Within r²SCAN+rVV10, a short-circuited Al(111)/wurtzite Al0.67Sc0.33N(0001)/Al(111) capacitor (8 cation planes thick, ordered alloy with zigzag chains of the rarer cation, fcc Al strained to fit the film, abrupt single-domain model, with 1/3 N removed for each outermost cation at its top interface, polarized toward the top interface) (remark: not checked against measurements; an electrode reconstructed; an electrode reconstructed in the reference capacitor) is found to have a shift of the top interface's electron barrier from the stoichiometric interface's of -0.60 eV.